Simulation summary

## TiSi2 (titanium disilicide) (Fddd), Ir diffusion via vacancies, Ir substituting for Si with an Si vacancy as the initial state, lowest-energy solute-vacancy complex placing Ir on an Ti site, a < b < c setting
RPBE on r2SCAN geometries results
remark: the same calculation in r2SCAN missed its lab check
activation energy of diffusion at a fixed vacancy concentration: 0.12 eV

## bare β-Si3N4 (0001) surface, surface N atom (bonded to 2 Si, and to Si of the adsorbate; 0.2 Å below the adsorbate-free surface's top heavy atom) beside reacted SiH2I2 (split into H2ISi (on N and Si) and I (on Si)), coverage 0.67 × 10¹⁴ cm⁻²
r2SCAN ΔSCF on r2SCAN+rVV10 geometries results
remark: its lab check passed, but had no case like this; the surface is metastable, as it has a lower form; other products may be lower
core-level N 1s binding energy (from the vacuum level of the adsorbate-free surface, calibrated to one measured line): 403.47 eV
core-level N 1s binding-energy shift (relative to the substrate's own line): 0.83 eV
initial-state part of the N 1s shift (relative to the substrate's own line): 0.87 eV
final-state (screening) part of the N 1s shift (relative to the substrate's own line): -0.04 eV

## As_Zr defect 4.6 Å beneath the Si-terminated (021) surface of ZrSi2, axis convention c < a < b
BEEF-vdW on rescaled rev-vdW-DF2 geometries results
remark: the same calculation in rev-vdW-DF2 missed its lab check on pure metals; metastable, as a structure with a displaced host atom lies lower
substitution energy (As taken from gaseous AsH3 minus 3/2 H2, Zr returned to solid Zr): 3.62 eV

## reaction Ni(CH2CHCH2)(Cp)* → Ni(CH2CHCH2)* + (Cp)* on Ni-terminated δ-Ni2Si(100) (axes b < a < c) precovered with 3.8 Cl per nm², surface cell area 1.05 nm²
harmonic transition-state theory on RPBE//rev-vdW-DF2 results
remark: the layer rearranges into a higher form than its reference, and a lower one may exist; close to its periodic image, so may depend on the cell's size; DFT didn't follow the whole path; may be too fast, as any rise to the separated fragments isn't counted
log10 of the reaction probability per collision from the gas (300 °C, if the layer doesn't block it): -11.6

## aminated monoclinic HfO2(001), with 3.8 bridging NH2 and 3.8 bridging OH per nm², surface Hf atom (bonded to 6 O, and to O of the adsorbate; 1.6 Å below the adsorbate-free surface's top heavy atom) beside reacted W(CO)6 (turned into C6H2NO6W (with NH2 from the slab, on Hf)), coverage 0.95 per nm²
PBEsol ΔSCF on r2SCAN+rVV10 geometries results
remark: its lab check passed, but had no case like this; the surface is metastable, as it has a lower form; other products may be lower; less sure for a transition metal in a compound
core-level Hf 4f7/2 binding-energy shift (relative to the substrate's own line): 0.02 eV

## In-Ga-Zn oxide (amorphous, 1:4:1 metal atomic ratio), H atom (of a hydroxyl; nearest O at 0.984 and 1.99 Å; its O has Ga at 1.90 Å (which has 4 O), Ga at 2.05 Å (5 O)) at interstitial H (charge +1; as a hydroxyl; nearest metals Ga at 2.4 Å, Ga at 2.4 Å, Ga at 2.8 Å, Zn at 3.0 Å and Ga at 3.1 Å)
LAK on r2SCAN geometries results
remark: such values missed their lab check, which had only other elements; a learned potential made the glass
quadrupole coupling C_Q of ²H: 0.236 MHz
field-gradient asymmetry η: 0.07

## C vacancy near the SiO2 interface on both polar faces of 4H-SiC (model 3), 4H-SiC(000-1) C face against SiO2, interface 2, 5.8 Å into the 4H-SiC, 4 Si nearest neighbours
r2SCAN meta-GGA results
remark: one site in one model; shallow levels aren't counted
stable charge with the Fermi level at the VBM of 4H-SiC: 2 e
stable charge with the Fermi level at the CBM of 4H-SiC: -2 e

## chlorine substituting for oxygen in amorphous InGaZnO4, host O site with Zn/Ga/In/In neighbours originally at 1.97/2.01/2.11/2.54 Å
DD-PBE0 results
remark: a learned potential made the glass; not checked against measurements; one site in one model
Fermi level, counted upwards from the conduction band minimum, at which the ion takes two electrons and parts into a neutral O vacancy and a distant ion (charge +1): -0.23 eV

## cluster of 4 bismuth atoms on a bare (10-10)-oriented wurtzite ZnO substrate, putative global minimum, unreacted with the surface
rev-vdW-DF2 results
remark: the same calculation in r2SCAN+rVV10 missed its lab check
binding energy per atom against isolated adatoms (positive if bound): 0.93 eV
energy to detach one atom as an isolated adatom: 1.38 eV
binding energy per atom against free atoms (positive if bound): 2.70 eV
energy to split into adsorbed clusters of 2 and 2 atoms: 0.84 eV

## a-Y2Si2O7, reaction Si-O + NH3 → Si-NH2 + H-O of one molecule with one Si-O bond, arithmetic mean across 3 typical bonds
PBE0-D3(BJ) on r2SCAN+rVV10 geometries results
remark: barely checked against measurements; a learned potential made the glass; probably about 0.2 eV too low, to judge by coupled cluster on molecules; the search is unsure in glasses with a metal; at some sites a higher saddle may lie on the way; at some sites it includes a lasting rearrangement of the glass; at some sites the H passes by way of another atom
transition-state energy (relative to the free gas and the empty glass): 2.41 eV

## initially bare MgO(100), then modified (O replaced by 2 F: 0.7 per nm²), recoil ejection of MgF2 from the surface, kick along the outward normal to the group MgF2 as a whole with ligands that it shared with its neighbours, which has 4 Mg-O and 5 F-Mg bonds to the surface and whose Mg lies 1.41 Å below the highest atom, 1.41 nm² cell at 0 K, one trajectory after a recoil of 11.7 eV
r2SCAN molecular dynamics results
gain in potential energy (at 8.86 fs): 1.11 eV
gain in potential energy (at 18.44 fs): 2.82 eV
gain in potential energy (at 28.82 fs): 4.35 eV
gain in potential energy (at 41.1 fs): 5.80 eV
gain in potential energy (at 57.71 fs): 6.62 eV
gain in potential energy (at 78.86 fs): 8.00 eV

## C on N's site with added H near the interface of Al2O3 on GaN(0001), in the GaN, 4.1 Å away from interface 1 with Al2O3, gallium face (0001)
HSE06 hybrid DFT results
remark: one site in one model
net spin moment (charge state +1): 1 μB
largest Hirshfeld spin of one atom, on C (charge state +1): 0.43 μB

## fluorinated monoclinic ZrO2(-111), with 18.0 F per nm², etch step *ZrF4 + *O + HF(g) + HF(g) → *ZrF4-F + *O-H + HF(g) (HF splitting its H-F bond over ZrF4 and O, with a second HF as the proton's relay), at a site with one Zr that starts bonded to O at 1.97, O at 1.99, O at 2.24, F at 2.02, F at 2.07, F at 2.16 and F at 2.36 Å, 1.33 nm² cell
RPBE//r2SCAN+rVV10 results
remark: not checked against measurements; a better way to the gas may need less; the surface is metastable, as it has a lower form
overall barrier (largest rise from any state to a later one, desorption included): 1.49 eV

## a-HfO2/a-InGaZn4O7 stack, O atom (bonded to 1 Ga at 1.97 Å, 2 Zn at 1.98 to 2.06 Å and 1 In at 2.14 Å; 2.6 Å from the defect's centre; 3.5 Å into the amorphous InGaZn4O7 from the interface) at an O vacancy (charge 0; 2.7 Å into the amorphous InGaZn4O7 from the interface) in a stack
HSE06 ΔSCF results
remark: atoms' shifts narrowly missed their lab check; one small model of the interface
core-level O 1s binding-energy shift (relative to the mean line inside the amorphous InGaZn4O7 without the defect): 0.07 eV

## encounter complex in the gas-phase protolytic reaction of MoO(CH3O)Cl3 with CH3OH yielding MoO(CH3O)2Cl2 and HCl, S = 0
ωB97X-D3(BJ) results
entropy at 298 K and 1 bar relative to the separated reactants: -162.5 J/(mol K)
total Hirshfeld charge on the first reactant's atoms: -0.11 e

## wurtzite GaN (P63mc), Cd on Ga's site next to Mn on Ga's site, charge 0, spin 3/2, about Cs symmetry, nucleus: Cd with 4 N at 2.16 to 2.26 Å, part of the defect, 3.21 Å from the atom with the most spin
PBEsol on HSE06 geometries results
remark: the isotropic part lacks core polarization
isotropic ¹¹¹Cd hyperfine coupling a: -19.5 MHz
axial ¹¹¹Cd hyperfine coupling b (A∥ = a + 2b): -0.51 MHz